First-principles data

With GGA-PBEsol, we obtain for Cs4Sn3PbSb4 (P3m1) a lowest optical phonon frequency at Γ (imaginary shown as negative) of 31.54 cm^-1.
With HSE, we obtain for In2Al2SbAs3 (P-4m2) (-1.5% strain applied along the [001] axis) a lowest optical phonon frequency at Γ (imaginary shown as negative) of 41.51 cm^-1.
Calculations on TaWV2C4 (P2/m) with GGA-PBEsol yield a lowest optical phonon frequency at Γ (imaginary shown as negative) of -57.44 cm^-1.
With MACE-MPA-0 (machine-learned potential), we obtain for Ti2PdAl3 (R-3m) (keeping the Zr2PdAl3 lattice) a lowest optical phonon frequency at Γ (imaginary shown as negative) of 74.94 cm^-1.